DFT results

Formula & Space group & Functional & V/N [Å^3/atom] \\
\hline
Ti2Bi & I4/mmm & r²SCAN+SOC & 20.4 \\
tetragonal Rb$_{2}$OsO$_{4}$ & I-42m & r2SCAN meta-GGA & 24.8 \\
tetragonal Na$_{2}$GaBO$_{4}$ & I-4 & HSE03 & 10.7 \\
ZrCu2Ga & P63/mmc & DFT (PBEsol) & 14.9 \\
Hg6ZnCdTe8 & P1 & BEEF-vdW & 37.1 \\
rhombohedral BiSbIn$_{2}$O$_{6}$ & R3 & HSE06 hybrid DFT & 15.3 \\
monoclinic Ba$_{4}$Pd$_{5}$Rh$_{3}$Cd$_{4}$ & Cm & PET-OMat-S (machine-learned potential) & 26.5 \\
hexagonal Hf$_{3}$Zr$_{3}$FeSn$_{2}$ & P-62m & r²SCAN+rVV10 & 20.8 \\
tetragonal Zr$_{4}$NbC$_{4}$ & I4/m & PET-OMat-S (machine-learned potential) & 14.1 \\
monoclinic Cd$_{6}$S$_{5}$Se & Cm & r2SCAN meta-GGA & 26.0 \\
MgLaSn & Fmmm & PET-OMat-S (machine-learned potential) & 29.1 \\
monoclinic Zr$_{4}$IrPtNi$_{2}$Ge$_{8}$ & Cm & DFT (PBEsol) & 16.9 \\
trigonal CaMg$_{2}$PAs & P3m1 & HSE06 hybrid DFT & 22.4 \\
Co3Cu2 & R-3m & MACE-MPA-0 (machine-learned potential) & 11.3 \\
monoclinic ZrTi$_{3}$Co$_{4}$Ge$_{4}$ & Cm & PET-OMat-S (machine-learned potential) & 14.6 \\
triclinic ordered ZnAs$_{0.25}$P$_{1.75}$ & P1 & r2SCAN meta-GGA & 20.0 \\
cubic CrIr$_{3}$ & Pm-3m & r2SCAN meta-GGA & 13.9 \\
ordered CdS$_{0.2}$Se$_{0.2}$Te$_{0.6}$ & R3m, #160 & DFT (PBEsol) & 31.0 \\
triclinic SiGe$_{3}$S$_{4}$Se$_{4}$ & P1 & SevenNet-l3i5+D3(BJ) (machine-learned potential) & 24.6 \\
IrCu8 & I4/mmm & vdW-DF2 & 13.4 \\
α-TiCu$_{4}$ & - & EAM (force field) & 12.9 \\
Fr3Cu2AgSb2 & C2/m & PET-MAD-S 1.6 (machine-learned potential) & 36.6 \\
triclinic Ca$_{10}$N$_{4}$Se$_{3}$S & P1 & HSE06 hybrid DFT & 21.6 \\
rhombohedral Ti$_{3}$InS$_{6}$ & R-3 & r²SCAN+D3(BJ)-ATM & 22.2 \\
rhombohedral GaAl$_{3}$PSb$_{3}$ & R3m & DFT (PBEsol) & 26.9 \\
monoclinic LiMgCl$_{2}$Br & P2$_{1}$/m & PET-OMat-S+D3(BJ) (machine-learned potential) & 21.4 \\
HfTiPt3 & Cmcm & MACE-MPA-0 (machine-learned potential) & 17.0 \\
Tl2Pb2Se3 & C2/m & r2SCAN meta-GGA & 31.8 \\
cubic BaCuSi & P2$_{1}$3 & PET-MAD-S 1.6 (machine-learned potential) & 24.2 \\
orthorhombic WSSe & Pnma & r²SCAN+D3(BJ) & 19.4 \\
tetragonal NbV$_{5}$Ni$_{2}$ & P-4m2 & HSE06 hybrid DFT & 12.9 \\
ScGeTaO6 & P42nm & DFT (PBEsol) & 11.0 \\